| compound | space group | case | theory | result |
|---|---|---|---|---|
| C3S2 (carbon subsulfide) | Cmce, #64 | C-site B | the study of a defect (r2SCAN+rVV10, against HSE06's band edges) | defect formation energy at mid-gap under the most favorable growth conditions 1.15 eV |
| sinoite (disilicon dinitride oxide) | - | O-site F | the study of a defect (r2SCAN, against HSE06's band edges) | defect formation energy at mid-gap under the most favorable growth conditions 1.58 eV |
| GaZn2O2N | Cmc21, #36 | Na interstitial | the study of a defect (r2SCAN, against HSE06's band edges) | defect formation energy at mid-gap under the most favorable growth conditions 1.91 eV; interstitial formation energy at mid-gap (elemental reference) 0.64 eV |
| Sn3In4O12 | P-1, #2 | Sn-site Ga | the study of a defect (r2SCAN, against HSE06's band edges) | defect formation energy at mid-gap under the most favorable growth conditions 1.82 eV |
| Sr4Ti3O10 | I4/mmm | In on Ti's site | the study of a defect (r2SCAN, against HSE06's band edges, with one trapped carrier's self-interaction removed) | defect formation energy at mid-gap under the most favorable growth conditions 0.72 eV |
| pyrochlore-type scandium disilicate | - | Al interstitial | the study of a defect (r2SCAN, against HSE06's band edges) | defect formation energy at mid-gap under the most favorable growth conditions 3.44 eV; interstitial formation energy at mid-gap (elemental reference) 1.94 eV |
| BeCN2 | I-4m2, #119 | Co interstitial | the study of a defect (r2SCAN, against HSE06's band edges) | defect formation energy at mid-gap under the most favorable growth conditions 3.59 eV; interstitial formation energy at mid-gap (elemental reference) 3.59 eV |
| BiAl2P | I-42d, #122 | Al-site Be | the study of a defect (r2SCAN+rVV10, against HSE06's band edges) | defect formation energy at mid-gap under the most favorable growth conditions 0.66 eV |
| Ga7ScN8 | Cm, #8 | Ni interstitial | the study of a defect (r2SCAN, against HSE06's band edges) | defect formation energy at mid-gap under the most favorable growth conditions 3.94 eV; interstitial formation energy at mid-gap (elemental reference) 3.29 eV |
| Pb4Zr3TiO12 | I4mm | Ti on Pb's site | the study of a defect (r2SCAN, against HSE06's band edges, with one trapped carrier's self-interaction removed) | defect formation energy at mid-gap under the most favorable growth conditions 0.50 eV |
| Bi3O2Se3 | I4/mmm, #139 | N interstitial | the study of a defect (r2SCAN+rVV10, against HSE06's band edges) | defect formation energy at mid-gap under the most favorable growth conditions 3.68 eV; interstitial formation energy at mid-gap (elemental reference) 2.65 eV |
| AlCa3Na3P4 | P63mc, #186 | Al-site Zn | the study of a defect (r2SCAN, against HSE06's band edges) | defect formation energy at mid-gap under the most favorable growth conditions 0.08 eV |
| Cd4OS3 | Pmn21, #31 | S-site Si | the study of a defect (r2SCAN, against HSE06's band edges) | defect formation energy at mid-gap under the most favorable growth conditions 3.77 eV |
| TiPtSr2O6 | I4/m, #87 | Na interstitial | the study of a defect (r2SCAN, against HSE06's band edges) | defect formation energy at mid-gap under the most favorable growth conditions 3.98 eV; interstitial formation energy at mid-gap (elemental reference) 1.52 eV |
| ZnCu2GeTe3S | Cm, #8 | Ni interstitial | the study of a defect (r2SCAN+rVV10, against HSE06's band edges) | defect formation energy at mid-gap under the most favorable growth conditions 1.68 eV; interstitial formation energy at mid-gap (elemental reference) 1.15 eV |
| Ag2CdSiSe3S | Cm | As on Se's site | the study of a defect (r2SCAN+rVV10, against HSE06's band edges) | defect formation energy at mid-gap under the most favorable growth conditions 0.91 eV |